We ran r2SCAN+rVV10 on TlBi2Te4 (space group R-3m) and found that its ρ_calc is 7.92 g cm⁻³, its signed distance to the hull of all other phases (positive above) is 56 meV per atom, its crystal binding energy relative to isolated atoms is 2.73 eV/atom and its electronic density of states at the Fermi level N(EF) is 0.65 per eV per atom. When BiTa29N50 (space group Amm2) is calculated with r2SCAN, the ρ_calc is 9.91 g cm⁻³, the signed distance to the hull of all other phases (positive above) is 52 meV per atom and the crystal binding energy relative to isolated atoms is 7.09 eV/atom. When Gd3Cu5 (space group Cmcm) is calculated with r2SCAN, the ρ_calc is 8.43 g cm⁻³, the signed distance to the hull of all other phases (positive above) is 12 meV per atom, the crystal binding energy relative to isolated atoms is 4.13 eV/atom and the electronic density of states at the Fermi level N(EF) is 0.56 per eV per atom. When Li2Mg2O3 (space group R-3m) is calculated with r2SCAN, the ρ_calc is 3.04 g cm⁻³, the signed distance to the hull of all other phases (positive above) is 28 meV per atom and the crystal binding energy relative to isolated atoms is 4.68 eV/atom. When ordered Ti3In0.5Ga0.5 (space group Cmmm) is calculated with r2SCAN, the ρ_calc is 5.66 g cm⁻³, the signed distance to the hull of all other phases (positive above) is 23 meV per atom, the crystal binding energy relative to isolated atoms is 4.42 eV/atom and the electronic density of states at the Fermi level N(EF) is 0.62 per eV per atom. When Ca2PbO4 (space group Pbam) is calculated with r2SCAN, the ρ_calc is 6.04 g cm⁻³, the signed distance to the hull of all other phases (positive above) is -41 meV per atom and the crystal binding energy relative to isolated atoms is 4.98 eV/atom. When ordered In0.5Al0.5P (space group Pna2_1) is calculated with r2SCAN+rVV10, the ρ_calc is 3.72 g cm⁻³, the signed distance to the hull of all other phases (positive above) is 2 meV per atom and the crystal binding energy relative to isolated atoms is 3.91 eV/atom. When CaTbTl2 (space group P4/mmm) is calculated with r2SCAN, the ρ_calc is 9.10 g cm⁻³, the signed distance to the hull of all other phases (positive above) is 9 meV per atom and the electronic density of states at the Fermi level N(EF) is 0.53 per eV per atom. We ran r2SCAN on Co12Zn3GaN3 (space group R-3m) and found that its ρ_calc is 8.42 g cm⁻³, its signed distance to the hull of all other phases (positive above) is 94 meV per atom, its crystal binding energy relative to isolated atoms is 4.13 eV/atom and its electronic density of states at the Fermi level N(EF) is 0.46 per eV per atom. When CaMg3S4 (space group R-3m) is calculated with r2SCAN, the ρ_calc is 2.65 g cm⁻³, the signed distance to the hull of all other phases (positive above) is 24 meV per atom and the crystal binding energy relative to isolated atoms is 4.23 eV/atom. We ran r2SCAN on Li2PbGeS4 (space group I-42m) and found that its ρ_calc is 4.18 g cm⁻³, its signed distance to the hull of all other phases (positive above) is -14 meV per atom and its crystal binding energy relative to isolated atoms is 3.66 eV/atom. When it is measured, the density is 4.244 g/cm³ (tetragonal, 173 K, calculated from X-ray cell). We ran r2SCAN+rVV10 on LiZnGaAs2 (space group P-4m2) and found that its ρ_calc is 5.04 g cm⁻³ and its crystal binding energy relative to isolated atoms is 3.00 eV/atom. We ran r2SCAN on Pb2HfO4 (space group P4_2/mbc) and found that its ρ_calc is 8.64 g cm⁻³, its signed distance to the hull of all other phases (positive above) is 17 meV per atom and its crystal binding energy relative to isolated atoms is 5.66 eV/atom. When Sc2WO6 (space group P2/c) is calculated with r2SCAN+U, the ρ_calc is 6.26 g cm⁻³ and the signed distance to the hull of all other phases (positive above) is 6 meV per atom. When Sc4Si3 (space group I-43d) is calculated with r2SCAN+rVV10, the ρ_calc is 3.22 g cm⁻³, the crystal binding energy relative to isolated atoms is 5.26 eV/atom and the electronic density of states at the Fermi level N(EF) is 0.132 per eV per atom. We ran r2SCAN on TiNi (space group Pnma) and found that its ρ_calc is 6.62 g cm⁻³, its signed distance to the hull of all other phases (positive above) is -31 meV per atom, its crystal binding energy relative to isolated atoms is 5.07 eV/atom and its electronic density of states at the Fermi level N(EF) is 0.55 per eV per atom. Experimentally, TiNi (austenite, Pm-3m) has a density of 6.45 g/cm³. We ran r2SCAN on Cs2HfO2(O2) (space group C2/c) and found that its ρ_calc is 6.06 g cm⁻³ and its crystal binding energy relative to isolated atoms is 5.07 eV/atom. We ran r2SCAN on Mo5Os4Ir15 (space group P-6m2) and found that its ρ_calc is 19.92 g cm⁻³, its signed distance to the hull of all other phases (positive above) is 25 meV per atom, its crystal binding energy relative to isolated atoms is 7.25 eV/atom and its electronic density of states at the Fermi level N(EF) is 0.57 per eV per atom. We ran r2SCAN on GaSnI4 (space group C2/m) and found that its ρ_calc is 4.43 g cm⁻³, its signed distance to the hull of all other phases (positive above) is 0 meV per atom and its crystal binding energy relative to isolated atoms is 2.41 eV/atom. When TbNiAl2 (space group Cmcm) is calculated with r2SCAN, the ρ_calc is 6.34 g cm⁻³, the signed distance to the hull of all other phases (positive above) is -33 meV per atom and the electronic density of states at the Fermi level N(EF) is 0.40 per eV per atom. When NiMn2TiO6 (space group R3) is calculated with r2SCAN+U, the ρ_calc is 5.17 g cm⁻³ and the signed distance to the hull of all other phases (positive above) is 86 meV per atom. We ran r2SCAN on AlGe3V8O16 (space group P-4m2) and found that its ρ_calc is 5.16 g cm⁻³, its signed distance to the hull of all other phases (positive above) is 135 meV per atom, its crystal binding energy relative to isolated atoms is 5.81 eV/atom and its electronic density of states at the Fermi level N(EF) is 0.22 per eV per atom. We ran r2SCAN on Ni12Cu2Al13Ge2 (space group P-3m1) and found that its ρ_calc is 6.23 g cm⁻³, its signed distance to the hull of all other phases (positive above) is 35 meV per atom, its crystal binding energy relative to isolated atoms is 4.62 eV/atom and its electronic density of states at the Fermi level N(EF) is 0.28 per eV per atom. When ScIn2TaO6 (space group P312) is calculated with r2SCAN, the ρ_calc is 5.44 g cm⁻³, the signed distance to the hull of all other phases (positive above) is 68 meV per atom and the crystal binding energy relative to isolated atoms is 6.02 eV/atom.